Rb₂MoOCl₅ (space group I4mm), under biaxial strain of +2% in the (110) plane | OFR2 | highest spin moment of any atom: 0.831 μ_B